With WC, we obtain for neutral Ge on the Li site (Ge_Li) (site 2 of 2) in Cl₆GeLi₂Pb in R3, No. 146 (supercell of 40 atoms) a calculated maximum gap around the Fermi energy of 2.746 eV and a calculated energy of the lowest unoccupied state relative to the highest occupied state of 0.178 eV.
With r2SCAN meta-GGA, we obtain for a neutral Ti vacancy (V_Ti) (site 3 of 4) in Cu₅RuTi₆ in Cm, No. 8 (supercell size: 36 atoms, reference: pure elements) a defect formation enthalpy ΔH_f of 3.17 eV.
With r2SCAN+SOC, we obtain for the C₂PSnTa₄(112̄0) surface in P6̄m2, No. 187 (8.1 Å thick) a near-Fermi-level density of states (DOS, window half-width ≈ 0.2 eV) of 0.493 states/eV per atom.
With HSE06 hybrid DFT, we obtain for the C₄HfSiZr₂(112̄0) surface in P3m1, No. 156 (5.2 Å thick) an electron affinity χ of 2.62 eV.
Calculations on a neutral Zr vacancy (V_Zr) (site 1 of 2) in Cr₂N₅Zr₃ in C2/m, No. 12 (supercell of 30 atoms) with HSE06 hybrid DFT yield a near-Fermi-level density of states (DOS, window half-width ≈ 0.4 eV) of 0.151 states/eV per atom, a DOS spin polarization near E_F of -36.04 %, a M_tot per cell of 13.03 μB and a largest on-site spin moment of 2.546 μB.
With PET-MAD-S 1.6 (machine-learned potential), we obtain for Hg substituting for Zn (site 5 of 6) in Zn6STe5 in Pm (1 in 12) a substitution energy of 0.98 eV.
With r2SCAN meta-GGA, we obtain for a neutral Sb vacancy (V_Sb) (site 2 of 3) in Ga₂PSb in P1, No. 1 (supercell of 24 atoms) an average outward displacement of the defect's nearest neighbors of -0.099 Å and a maximum host-atom displacement of 0.652 Å.
Calculations on the (110) surface of MgNi2H3 in Cmce (9.9 Å film) with DFT (PBEsol) yield a near-Fermi-level density of states (DOS, window half-width ≈ 0.2 eV) of 0.254 states/eV per atom.
Calculations on CaIn2SnO6 in R3 with r2SCAN meta-GGA yield a lattice parameter along the a axis of 5.544 Å and a c-axis lattice parameter of 14.78 Å.
Calculations on ScZr₇ in Immm, No. 71 with PET-OMAD-S (machine-learned potential) (remark: without LO-TO splitting) yield a highest-frequency Γ mode without LO–TO splitting of 176 1/cm.
Calculations on the Cl₂FRb(010) surface in Cm, No. 8 (9.2 Å thick) with DFT-LDA (remark: doubtful: it includes the strain energy of another functional's geometry) yield a surface formation energy of 0.17 J/m^2.
With r2SCAN+D3(BJ), we obtain for a neutral Ca self-interstitial (Caᵢ) in CaPS₃ in R3̄, No. 148 (supercell of 40 atoms) (remark: doubtful: the moment doesn't fit the electron count, so bands are partly filled on this k-mesh) a calculated maximum gap around the Fermi energy of 2.753 eV and a calculated energy of the lowest unoccupied state relative to the highest occupied state of 0.000 eV.
Calculations on AgCrTe₂ in R3̄m, No. 166 with MGGAC yield a magnetic moment per atom of 0.75 μB/atom.
With HSE06 hybrid DFT, we obtain for a neutral Ca self-interstitial (Caᵢ) in Ca₅Ga₂In in Fmmm, No. 69 (supercell size: 32 atoms, reference: pure elements) (remark: doubtful: it includes the strain energy of another functional's geometry) a defect formation enthalpy ΔH_f of 1.10 eV.
With MACE-MPA-0 (machine-learned potential), we obtain for Hg₄Mg₈SSe₄Te₇ in P3m1, No. 156 a formation energy of -0.73 eV/atom.
Calculations on a 2D sheet of Br₃Pd in C2/m, No. 12 (1L) with TASK yield a work function Φ of 5.84 eV.
Calculations on a neutral Hf vacancy in Hf3S5Te in P31m (54-atom cell) with HSE06+D3(BJ) (remark: doubtful: a hybrid seldom loses a moment, so this one has probably kept a false state from its start) yield a calculated maximum gap around the Fermi energy of 1.156 eV, a M_tot per cell of 0.000 μB and a largest on-site spin moment of 0.504 μB.
Calculations on a neutral Sc vacancy (V_Sc) (site 2 of 2) in AlIn₃N₆Sc₂ in Pmm2, No. 25 (supercell size: 48 atoms, reference: pure elements) with SCAN+rVV10 (remark: doubtful: it includes the strain energy of another functional's geometry) yield a defect formation enthalpy ΔH_f of 9.62 eV.
With DFT (PBEsol), we obtain for the NZnZr₂(112̄0) surface in R3̄m, No. 166 (8.1 Å thick) a work function Φ of 3.18 eV.
Calculations on Li substituting for Zn in Ir3CuZn4 in I4/mmm (25% Li) with HSE12 yield a near-Fermi-level density of states (DOS, window half-width ≈ 0.4 eV) of 0.330 states/eV per atom.
Calculations on the Cl₂LiO₄Sb₃(110) surface in Amm2, No. 38 (7.5 Å thick) with HISS yield an ionization potential of 7.10 eV.
Calculations on AlNb2W5 in Pm with RPA@r2SCAN yield a formation energy of 0.02 eV/atom.
With r2SCAN+rVV10, we obtain for Mn substituting for Ti in Ti3Sn in Pm-3m (1 in 24) (remark: doubtful: the cells may be in different spin or electronic states, so their differences needn't come from the stated change) a substitution energy of -0.14 eV.
With HSE06 hybrid DFT, we obtain for Au substituting for Cu in stannite Cu2HgSnSe4 in I-42m (1 in 8) a substitution energy of 0.87 eV.